First-principles data

We ran PET-OMat-S (machine-learned potential) on EuZn2Ge2 (I4/mmm) and found that its atomic volume is 20.2 Å³ per atom. We ran r²SCAN+D3(BJ) on Sb<sub>4</sub>S<sub>2</sub>SeTe<sub>3</sub> (Cm, monoclinic) and found that its atomic volume is 29.0 Å³ per atom. When Ni<sub>2</sub>Sn<sub>2</sub>Sb (P2<sub>1</sub>/m, monoclinic) is calculated with r2SCAN, the density of states within about 0.2 eV of the Fermi energy is 0.399 states/eV per atom. We ran r2SCAN on I substituting for Te (next to 3 Ca, 1 Pb and 2 Sr) in SrCa2PbTe4 (P2/m) (1 in 16) and found that its a-axis lattice constant is 7.964 Å, its b-axis length is 4.632 Å, its cell parameter along the c axis is 7.983 Å, its average distance from the impurity site to the 6 nearest atoms is 3.396 Å and its change in cell volume per atom is 0.461 %. When Nb<sub>4</sub>MoNi (P4/mmm, tetragonal) is calculated with r2SCAN, the atomic volume is 16.4 Å³ per atom. When a neutral missing tantalum atom (site 2 of 5) in Ta<sub>5</sub>VCN<sub>5</sub> (P3m1, trigonal) (48-atom supercell, elemental reference states) is calculated with r²SCAN+rVV10, the formation energy is 4.00 eV. We ran SCAN on the (11-20) surface of RbNaTlBi (R3m) (10.6 Å film) (remark: doubtful: it includes the strain energy of another functional's geometry) and found that its E<sub>surf</sub> is 0.29 J m-2. When Co<sub>5</sub>Cu<sub>2</sub> (C2/m, monoclinic) is calculated with PBEsol, the density of states within about 0.4 eV of the Fermi energy is 0.960 states/eV per atom, the DOS spin polarization near E<sub>F</sub> is -60.04 % and the maximum local spin moment is 1.613 μ_B.